Computed values

At the r²SCAN+U level, the (100) GdTi$_2$O$_5$ surface [Pbam] (top layer 2 O, then Gd) shows an atom-projected moment m of the Gd atoms closest to the surface of 6.79 μ_B and an atom-projected moment m of the Ti atoms closest to the surface of 0.47 μ_B.